First-principles data

formula & symmetry & system & method & remark & quadrupole coupling eQVzz/h of ¹⁴N [MHz] & field-gradient asymmetry η \\
\hline
wurtzite aluminium nitride & P63mc, #186 & Ca replacing Al paired with Y replacing Al, charge +1, spin 1, about Cs symmetry, nucleus: N with 4 Al at 1.85 to 1.90 Å, 2.79 Å from the atom with the most spin, mean of 2 alike & HSE06 & the sign means little, as η is near 1 & 0.14 & 0.99 \\